Calculations on NbCr7 (I4/mmm) with DFT (PBEsol) yield a V/N of 12.0 Å^3/atom.
Calculations on GaGe2Sb (I-42d) with r2SCAN meta-GGA yield a ΔHf of -0.01 eV atom⁻¹.
With r2SCAN meta-GGA, we obtain for SnSi2Ge3 (Cm) a lattice parameter along the a axis of 13.43 Å, a b of 4.052 Å, a c-axis lattice parameter of 5.742 Å, a volumetric mass density of 4.611 g/cm3, a mean distance to the closest neighbouring atom of 2.428 Å and a cell angle beta (conventional cell) of 115.2 deg.
Calculations on BaSn2O3 (C2/c) with r2SCAN meta-GGA (remark: doubtful) yield an electron effective mass m* of 0.59 mₑ.